Relaxed structures from a DFT study of O on P's site at the In core of the 30° Shockley partial in InP (F-43m)

They can include metastable forms and reference structures, such as a clean host or a free molecule. Learned potentials proposed many of the starting structures, and made any amorphous part.

The defect in the dipole's cell (In288OP287, charge +3), relaxed in r2SCAN:
576
Lattice="22.3452 -20.4671 0.9988 21.172 20.4671 -0.9253 0 0 16.707" pbc="T T T"
P 13.006 9.785 -0.405
In 15.431 10.633 -0.284
In 29.911 10.639 -0.341
P 15.461 13.205 -0.269
In 17.974 3.837 -0.151
P 17.898 6.389 -0.227
P 25.147 6.371 -0.184
In 20.315 7.226 -0.188
In 27.54 7.233 -0.232
P 20.286 9.782 -0.211
P 27.516 9.78 -0.249
In 22.698 10.627 -0.201
P 22.7 13.183 -0.17
In 17.891 14.039 -0.187
In 25.106 14.033 -0.2
P 22.822 2.965 -0.098
In 25.219 3.82 -0.112
In 32.452 3.908 -0.105
P 17.956 16.603 -0.105
P 25.128 16.587 -0.122
In 20.386 17.466 -0.074
In 15.864 0.443 0.037
In 22.95 0.412 0.032
P 13.525 -0.478 0.141
In 20.706 -2.984 0.173
In 13.552 -3.031 0.292
In 27.986 -3.006 0.26
P 30.523 -7.241 0.398
P 32.964 -3.765 0.387
In 11.179 -6.561 0.483
In 32.943 -6.359 0.494
P 11.229 -4.049 0.493
P 8.743 -7.291 0.619
In 6.347 -3.012 0.736
In 35.371 -2.881 0.819
P 6.387 -0.449 0.867
In 4.053 0.464 0.983
P 42.923 -0.438 1.075
In 40.533 0.428 1.128
P 35.504 -0.283 1.173
P 4.399 2.998 1.239
In 6.856 3.826 1.302
P 6.918 6.383 1.42
In 35.724 3.866 1.527
P 9.972 -0.638 1.63
P 35.914 6.404 1.556
In 9.358 7.195 1.618
P 11.893 2.92 1.718
O 33.534 3.244 1.726
In 31.131 7.322 1.725
P 31.136 9.848 1.742
In 11.795 10.657 1.666
In 14.305 3.823 1.846
P 14.246 6.381 1.764
P 28.764 6.394 1.847
In 16.669 7.228 1.85
P 16.653 9.79 1.814
In 26.31 10.631 1.848
In 28.805 3.845 1.932
P 21.529 6.376 1.91
In 23.935 7.225 1.905
P 23.906 9.778 1.886
In 19.075 10.63 1.875
P 19.092 13.191 1.904
P 26.307 13.183 1.876
In 21.508 14.042 1.927
P 31.362 -0.389 2.02
P 19.194 2.977 1.96
P 26.431 2.963 1.982
In 21.605 3.822 1.982
P 21.562 16.601 2.011
In 23.976 17.465 1.991
P 24.17 -0.451 2.128
In 12.244 0.409 2.143
In 19.358 0.429 2.141
In 26.555 0.41 2.111
In 21.922 -16.617 2.239
P 16.957 -0.423 2.187
P 19.499 -17.484 2.285
P 21.998 -14.062 2.329
In 24.421 -13.212 2.337
In 21.99 -6.401 2.341
P 21.926 -3.845 2.267
In 17.108 -2.975 2.3
In 24.336 -3.004 2.28
In 17.178 -13.218 2.392
P 17.183 -10.663 2.423
P 24.444 -10.652 2.37
In 19.599 -9.805 2.373
In 26.868 -9.809 2.418
P 19.577 -7.249 2.357
P 26.864 -7.244 2.389
In 14.758 -6.393 2.446
P 14.713 -3.841 2.408
P 29.255 -3.821 2.371
In 31.67 -2.93 2.406
In 33.522 0.963 2.359
In 29.285 -6.395 2.465
In 9.962 -3.101 2.475
P 31.726 -10.693 2.563
In 12.378 -9.797 2.569
P 12.361 -7.256 2.609
P 34.164 -7.227 2.603
In 7.536 -6.442 2.717
In 36.59 -6.384 2.798
P 7.56 -3.891 2.774
In 7.816 0.425 2.801
P 36.64 -3.803 2.868
In 39.1 -3.009 2.987
P 2.958 -0.442 3.087
In 0.572 0.434 3.134
P 39.327 -0.451 3.195
In 36.945 0.384 3.25
P 8.13 2.924 3.376
P 36.983 2.963 3.53
In 10.591 3.718 3.745
In 32.446 3.934 3.731
P 10.583 6.304 3.728
In 34.786 7.304 3.666
P 32.385 6.457 3.751
In 13.001 7.204 3.835
P 13.006 9.781 3.772
In 29.924 10.663 3.846
P 30.095 2.956 3.948
In 27.551 7.245 3.936
P 27.528 9.794 3.928
In 15.429 10.637 3.889
P 15.451 13.208 3.896
P 15.532 2.971 3.972
In 17.958 3.819 4.032
P 17.89 6.377 3.952
P 25.157 6.378 3.993
In 20.308 7.223 3.991
P 20.287 9.782 3.967
In 22.7 10.633 3.977
P 22.714 13.192 4.007
In 17.882 14.035 3.992
In 25.124 14.051 3.978
In 30.123 0.381 4.121
P 22.83 2.969 4.08
In 25.225 3.826 4.066
P 17.94 16.598 4.077
P 25.186 16.611 4.055
In 20.365 17.46 4.107
P 27.75 -0.459 4.22
P 20.593 -0.436 4.219
In 15.667 0.427 4.238
In 22.984 0.419 4.214
P 23.113 -17.477 4.32
In 25.542 -16.617 4.332
In 18.251 -16.618 4.35
P 25.622 -14.06 4.429
In 20.792 -13.208 4.419
P 23.208 -7.246 4.436
In 18.384 -6.388 4.448
P 25.568 -3.851 4.384
P 18.323 -3.837 4.381
In 20.724 -2.987 4.351
In 27.982 -3.008 4.431
P 13.226 -0.433 4.368
P 18.371 -14.065 4.465
In 28.05 -13.218 4.499
P 20.807 -10.651 4.458
P 28.087 -10.653 4.517
In 16.011 -9.786 4.522
In 23.226 -9.804 4.454
P 15.98 -7.241 4.516
In 25.627 -6.41 4.465
P 32.985 -3.744 4.542
In 13.478 -2.981 4.474
P 13.606 -10.637 4.621
In 30.515 -9.812 4.63
P 30.53 -7.232 4.57
In 11.115 -6.349 4.672
In 32.946 -6.34 4.659
P 11.059 -3.763 4.687
P 8.737 -7.258 4.801
In 6.433 -3.006 4.905
In 35.441 -2.993 4.984
P 6.723 -0.445 4.994
In 4.277 0.422 5.129
In 33.598 0.762 5.215
P 42.867 -0.445 5.265
In 40.489 0.433 5.32
P 35.794 -0.464 5.381
P 4.432 2.977 5.404
In 6.876 3.809 5.46
P 6.927 6.372 5.582
In 35.98 3.951 5.686
P 35.992 6.482 5.738
In 9.36 7.194 5.785
In 11.792 10.657 5.838
P 11.842 2.886 5.926
P 33.581 3.197 5.891
P 14.232 6.358 5.946
In 31.162 7.255 5.886
P 31.149 9.801 5.902
In 14.277 3.793 6.036
In 28.863 3.838 6.041
P 28.777 6.384 6.009
In 16.657 7.218 6.026
P 16.647 9.783 5.987
In 26.31 10.623 6.024
P 19.199 2.978 6.134
P 26.47 2.969 6.144
P 21.532 6.377 6.085
In 23.939 7.223 6.079
P 23.905 9.776 6.063
In 19.07 10.625 6.052
P 19.091 13.187 6.078
P 26.301 13.174 6.059
In 21.508 14.041 6.1
P 31.502 -0.368 6.205
In 21.608 3.823 6.157
P 21.566 16.601 6.179
In 23.98 17.474 6.152
P 16.975 -0.433 6.285
P 24.185 -0.441 6.322
In 19.369 0.428 6.278
In 26.573 0.418 6.303
P 19.463 -17.475 6.426
In 21.895 -16.614 6.401
P 21.99 -14.059 6.501
In 24.412 -13.203 6.512
P 24.443 -10.644 6.545
P 19.59 -7.226 6.542
In 22.002 -6.388 6.522
P 14.713 -3.853 6.533
P 21.936 -3.833 6.453
P 29.271 -3.817 6.536
In 17.106 -2.984 6.456
In 24.347 -2.995 6.459
In 17.227 -13.158 6.571
P 17.213 -10.615 6.609
In 19.624 -9.778 6.554
In 26.868 -9.804 6.596
P 26.869 -7.239 6.563
In 14.763 -6.404 6.603
In 29.291 -6.391 6.637
In 31.687 -2.921 6.564
In 12.104 0.402 6.564
P 31.725 -10.694 6.735
In 12.378 -9.809 6.702
P 12.363 -7.269 6.697
P 34.16 -7.228 6.773
In 7.53 -6.455 6.912
In 9.926 -3.101 6.917
In 36.597 -6.425 6.991
P 7.529 -3.91 6.998
P 36.656 -3.857 7.074
In 39.099 -3.013 7.176
P 2.982 -0.429 7.183
In 7.674 0.44 7.227
In 0.587 0.435 7.264
P 39.324 -0.455 7.414
In 36.97 0.466 7.46
P 8.082 2.959 7.578
P 9.929 -0.629 7.74
P 37.116 3.008 7.74
In 34.782 7.325 7.837
In 10.556 3.737 7.941
P 10.572 6.317 7.906
P 13.004 9.783 7.946
In 32.358 3.974 7.997
P 32.374 6.496 7.99
In 12.994 7.207 8.011
In 29.926 10.614 8.012
P 15.562 2.977 8.146
P 17.897 6.392 8.128
In 27.558 7.222 8.108
P 20.286 9.783 8.145
P 27.525 9.77 8.101
In 15.432 10.623 8.072
P 15.462 13.192 8.088
P 30.03 3.007 8.169
In 17.975 3.839 8.205
In 25.238 3.82 8.227
P 25.159 6.37 8.167
In 20.316 7.227 8.167
In 22.699 10.626 8.155
P 22.699 13.182 8.186
In 17.889 14.034 8.17
In 25.106 14.031 8.156
P 25.127 16.586 8.234
In 30.205 0.464 8.259
P 22.836 2.968 8.252
P 17.957 16.599 8.258
In 20.387 17.464 8.285
P 20.554 -0.426 8.4
P 27.837 -0.444 8.384
In 15.861 0.444 8.391
In 22.958 0.416 8.391
P 23.109 -17.475 8.478
In 25.544 -16.62 8.487
In 20.71 -2.978 8.527
P 13.523 -0.479 8.494
In 18.353 -16.601 8.562
P 25.622 -14.063 8.593
P 18.401 -14.048 8.644
In 20.813 -13.194 8.603
P 20.824 -10.64 8.637
In 23.24 -9.794 8.634
P 23.222 -7.237 8.613
In 18.373 -6.377 8.627
In 25.639 -6.399 8.64
P 18.304 -3.823 8.56
P 25.589 -3.838 8.56
In 13.551 -3.033 8.646
In 28.006 -3 8.596
In 28.055 -13.232 8.665
P 28.086 -10.664 8.69
In 15.999 -9.77 8.701
P 15.963 -7.222 8.698
P 30.524 -7.241 8.746
P 32.966 -3.759 8.719
P 13.585 -10.601 8.8
In 30.513 -9.821 8.805
In 11.179 -6.564 8.838
In 32.942 -6.358 8.834
P 11.228 -4.051 8.847
P 8.748 -7.31 8.972
In 6.346 -3.014 9.093
In 35.414 -3.025 9.15
P 6.384 -0.451 9.224
In 4.05 0.463 9.339
P 42.93 -0.441 9.443
P 35.711 -0.454 9.512
In 40.542 0.43 9.502
P 4.388 2.999 9.59
In 6.848 3.825 9.655
In 35.988 3.942 9.841
P 6.914 6.382 9.772
P 35.986 6.47 9.903
P 9.971 -0.64 9.984
In 33.554 0.673 9.965
In 9.354 7.192 9.97
In 11.791 10.65 10.016
P 11.892 2.919 10.071
P 33.573 3.154 10.109
P 14.244 6.381 10.118
In 31.153 7.288 10.098
P 31.146 9.824 10.104
In 14.303 3.823 10.2
P 28.773 6.395 10.202
In 16.668 7.228 10.206
P 16.651 9.79 10.174
P 23.913 9.775 10.239
In 19.073 10.628 10.231
In 26.319 10.621 10.2
P 26.311 13.174 10.228
P 19.204 2.981 10.313
P 26.44 2.964 10.333
In 21.619 3.823 10.335
In 28.811 3.851 10.257
P 21.536 6.377 10.262
In 23.945 7.22 10.257
P 19.09 13.189 10.261
In 21.507 14.04 10.283
In 23.975 17.464 10.348
P 31.388 -0.442 10.439
P 21.561 16.599 10.37
P 16.956 -0.422 10.54
P 24.203 -0.442 10.478
In 12.242 0.408 10.497
In 19.356 0.432 10.492
In 26.597 0.414 10.453
P 19.523 -17.48 10.638
In 21.94 -16.616 10.593
P 21.938 -3.832 10.619
In 24.349 -2.995 10.63
P 22.005 -14.059 10.683
In 17.227 -13.165 10.74
In 24.425 -13.21 10.691
P 24.447 -10.651 10.724
In 19.623 -9.779 10.725
P 19.591 -7.228 10.71
P 26.862 -7.247 10.741
In 22.003 -6.387 10.693
P 29.252 -3.837 10.719
In 17.108 -2.973 10.653
P 17.211 -10.621 10.775
In 26.869 -9.812 10.771
In 14.758 -6.393 10.8
In 29.284 -6.41 10.817
P 14.714 -3.84 10.761
In 9.961 -3.104 10.829
In 31.678 -3.006 10.77
P 31.722 -10.696 10.915
In 12.382 -9.803 10.923
P 12.362 -7.261 10.964
P 34.158 -7.233 10.951
In 7.542 -6.455 11.07
P 7.562 -3.902 11.127
In 36.593 -6.423 11.168
P 36.645 -3.847 11.248
In 7.817 0.426 11.153
In 39.093 -3.017 11.346
P 2.958 -0.442 11.447
In 0.573 0.435 11.499
P 39.293 -0.451 11.565
In 36.944 0.48 11.628
P 8.128 2.926 11.727
P 37.103 3.018 11.918
In 34.792 7.285 12.016
In 10.589 3.719 12.098
P 10.581 6.304 12.081
P 13.004 9.782 12.126
P 32.381 6.459 12.177
In 12.999 7.204 12.188
In 29.935 10.645 12.207
P 15.533 2.972 12.324
In 32.343 3.937 12.253
P 17.891 6.377 12.305
P 25.164 6.376 12.349
In 20.31 7.221 12.343
In 27.559 7.238 12.296
P 20.289 9.78 12.32
P 27.534 9.787 12.285
In 15.427 10.635 12.253
In 22.702 10.63 12.328
P 15.449 13.208 12.275
In 17.88 14.036 12.349
In 25.127 14.047 12.328
P 22.847 2.972 12.436
P 30.011 2.992 12.366
In 17.96 3.819 12.383
In 25.248 3.826 12.429
P 22.717 13.189 12.359
P 17.934 16.6 12.439
P 25.189 16.608 12.407
In 30.142 0.455 12.508
In 20.362 17.46 12.464
P 27.788 -0.46 12.571
P 20.596 -0.434 12.566
In 15.665 0.427 12.591
In 22.987 0.42 12.553
P 23.11 -17.476 12.687
In 18.353 -16.598 12.74
In 25.541 -16.618 12.691
P 18.325 -3.835 12.734
P 25.574 -3.846 12.737
In 20.727 -2.985 12.703
P 13.225 -0.434 12.722
P 25.62 -14.062 12.785
P 18.394 -14.046 12.82
In 20.811 -13.195 12.777
P 20.817 -10.64 12.812
In 23.234 -9.797 12.809
P 23.213 -7.239 12.79
In 18.384 -6.387 12.802
In 25.631 -6.407 12.818
In 13.478 -2.983 12.828
In 27.99 -3.015 12.782
In 28.048 -13.221 12.854
P 28.084 -10.657 12.872
In 16.01 -9.786 12.875
P 15.98 -7.24 12.87
P 30.522 -7.242 12.927
P 32.969 -3.773 12.917
P 13.608 -10.651 12.975
In 30.512 -9.821 12.985
In 11.116 -6.353 13.025
In 32.943 -6.371 13.019
P 11.059 -3.766 13.04
P 8.742 -7.272 13.157
In 6.435 -3.007 13.255
In 35.418 -3.017 13.337
P 6.728 -0.446 13.346
In 4.284 0.422 13.482
P 42.851 -0.443 13.623
P 35.694 -0.444 13.694
In 40.471 0.438 13.683
P 4.435 2.977 13.76
In 6.878 3.81 13.814
P 6.928 6.373 13.937
In 35.985 3.932 14.038
P 35.979 6.463 14.099
In 9.361 7.195 14.14
In 11.794 10.655 14.196
In 33.544 0.655 14.273
P 11.842 2.886 14.278
P 14.232 6.359 14.299
In 31.163 7.25 14.289
P 16.648 9.781 14.346
P 31.149 9.796 14.283
P 33.577 3.142 14.385
In 14.277 3.793 14.387
P 21.531 6.375 14.437
P 28.772 6.393 14.388
In 16.658 7.216 14.38
In 23.937 7.223 14.432
P 23.905 9.775 14.415
In 19.072 10.624 14.404
In 26.308 10.623 14.375
P 19.093 13.186 14.431
P 26.301 13.174 14.411
P 19.2 2.976 14.485
P 26.473 2.97 14.53
In 21.609 3.821 14.506
In 28.861 3.853 14.488
In 21.511 14.04 14.451
P 21.569 16.6 14.531
In 23.983 17.473 14.502
P 31.36 -0.457 14.629
P 16.975 -0.435 14.637
In 19.369 0.426 14.627
In 26.556 0.417 14.638
P 24.172 -0.445 14.663
P 19.476 -17.476 14.839
In 21.906 -16.614 14.783
P 21.933 -3.836 14.806
In 17.105 -2.985 14.809
In 24.344 -2.998 14.812
P 21.99 -14.059 14.863
In 17.219 -13.168 14.921
In 24.412 -13.205 14.871
P 24.439 -10.648 14.902
In 19.619 -9.783 14.906
P 19.586 -7.231 14.895
P 26.856 -7.25 14.92
In 21.998 -6.392 14.875
P 14.713 -3.854 14.887
P 29.238 -3.843 14.901
In 12.106 0.403 14.917
P 17.206 -10.624 14.961
In 26.863 -9.813 14.952
In 14.762 -6.406 14.957
In 29.278 -6.414 14.998
In 31.663 -3.017 14.96
P 31.726 -10.694 15.092
In 12.377 -9.814 15.052
P 12.362 -7.273 15.051
P 34.159 -7.229 15.137
In 7.529 -6.453 15.259
P 7.53 -3.908 15.348
In 9.928 -3.1 15.269
In 36.584 -6.391 15.357
P 36.62 -3.809 15.458
In 39.077 -3.009 15.531
P 2.985 -0.43 15.533
In 0.591 0.434 15.612
In 7.678 0.441 15.579
P 39.263 -0.445 15.76
In 36.902 0.467 15.864
P 8.087 2.96 15.93
P 9.932 -0.629 16.093
P 37.019 3.01 16.15
In 34.772 7.327 16.195
In 10.56 3.739 16.295
P 10.574 6.319 16.261
P 32.39 6.437 16.387
In 12.997 7.208 16.365
P 15.561 2.976 16.498
P 30.091 2.988 16.594
P 27.753 -0.457 16.735
In 30.108 0.437 16.688
P 23.121 -17.479 16.848
In 25.553 -16.62 16.847
P 20.547 -0.432 16.751
In 18.289 -16.604 16.948
P 25.625 -14.063 16.95
P 18.3 -3.829 16.914
P 25.573 -3.849 16.916
P 18.378 -14.056 17.002
In 20.798 -13.203 16.96
In 28.057 -13.232 17.021
P 28.087 -10.665 17.046
P 20.812 -10.649 16.991
In 23.229 -9.803 16.99
P 23.212 -7.246 16.968
In 18.369 -6.384 16.981
In 25.629 -6.408 16.998
In 15.996 -9.779 17.055
P 15.96 -7.23 17.053
P 13.579 -10.605 17.154
In 30.513 -9.821 17.162
